Computed values

formula; symmetry; case; method; heat of solution of Nb [eV]; heat of solution of Nb at saturation [eV]; change of volume by one atom of Nb [Å³]
Zr₄C₃; C2/m; dilute Nb dopant; r2SCAN meta-GGA; 0.09; 0.09; -3.7
Hf₆C₂N₃; P3̄1m; dilute Nb dopant; r2SCAN meta-GGA; 0.43; 0.43; -2.7
Mo₄N₃; Imm2; dilute Nb dopant; r2SCAN meta-GGA; -1.23; 0.37; 1.8
YTa₂N₄; Cmcm; dilute Nb dopant; r2SCAN meta-GGA; -1.70; -0.06; 0.6
V₄SiC₂; Cmcm; dilute Nb dopant; r2SCAN meta-GGA; -0.79; -0.15; 4.7
ScHf₆N₈; Fm3̄m; dilute Nb dopant; r2SCAN meta-GGA; -1.00; 0.43; 0.6
Ta₅Mo₄Fe; P4/mmm; dilute Nb dopant; r2SCAN meta-GGA; 0.05; 0.06; 0.0
Ta₄SiC₂; Cmcm; dilute Nb dopant; r2SCAN meta-GGA; -1.08; 0.09; 0.6
Hf₃InN; Cmcm; dilute Nb dopant; r2SCAN meta-GGA; 0.27; 0.27; -2.8
Zr₅Si₄; P4₁2₁2; dilute Nb dopant; r2SCAN meta-GGA; -0.77; -0.13; -5.8